Crystal & System & Functional & Remark & Zinc-67 quadrupolar coupling C_Q [MHz] & EFG asymmetry parameter η \\
\hline
a-InGaZnO4 (cooling rate 3 K/ps) & Zn atom (bonded to 4 O at 1.97 to 2.05 Å), pristine, quenched model 3 & r2SCAN & such values missed their lab check; a learned potential made the glass & -17.2 & 0.71 \\